{"formula": "Au2Te2S", "case": "ultrathin sheet", "xc": "HSE", "computed energy gap [eV]": 0.00}
{"formula": "InAg3O2", "sg": "Cmme", "case": "at 2 GPa", "xc": "r²SCAN", "N(E) within ~0.4 eV of EF [states/eV per atom]": 0.132}
{"formula": "PtCrS4", "sg": "P2/m", "case": "-0.75% uniaxial deformation along [001]", "xc": "rev-vdW-DF2", "maximum distance from S to its first-shell neighbors [angstrom]": 2.410, "mean transverse normal strain [%]": 0.246}
{"formula": "NbVLi2O6", "sg": "R-3", "xc": "GGA-PBEsol", "remark": "doubtful", "directionally averaged hole effective mass (harmonic mean) [mₑ]": 0.835}